{"formula": "Mo(NtBu)2(NMe2)2 adsorbed on dried amorphous SiO2, with strained, exposed Si and 1.4 free OH per nm²", "case": "0.34 intact molecules per nm²", "xc": "r2SCAN+rVV10", "remark": "this method missed its lab check; one small patch, and a learned potential made the glass; the surface is metastable, as it has a lower form", "adsorption energy (negative if bound) [eV]": -3.35}